According to r2SCAN, Sc2TiO5 (space group Cmcm) has a bulk over shear modulus of 2.53, a longitudinal sound speed of 8.61 km/s, a transverse sound speed of 4.39 km/s, a mean sound speed of 4.91 km/s, a Debye temperature of 631 K and a minimum lattice thermal conductivity of 1.8 W/(m K). At the r2SCAN level, Y₂MgPt₂ (space group Immm, no. 71) (remark: metallic, and in good metals electrons carry most of the heat) shows a bulk over shear modulus of 2.75, a longitudinal sound speed of 4.09 km/s, a transverse sound speed of 2.03 km/s, a mean sound speed of 2.27 km/s, a Debye temperature of 243 K and a minimum lattice thermal conductivity of 0.59 W/(m K).